According to r²SCAN, tetragonal Na3TaSe4 [I-42m, #121] has a volume per atom of 32.1 Å3/atom.
At the PBEsol level, orthorhombic NbRh5 [Cmmm, #65] shows a volume per atom of 14.0 Å3/atom.